DFT results

| Formula | System | Functional | Remark | Net Bader charge on the adsorbate [e] | Work function change on adsorption [eV] |
|---|---|---|---|---|---|
| HI adsorbed on Ru(0001)-(2×2)-O with 0.25 ML O in hcp hollows | non-dissociative adsorption, θ = 0.99 nm⁻² | r2SCAN+rVV10 | at best metastable, as a reacted form is lower in r2SCAN+rVV10 | 0.18 | -0.62 |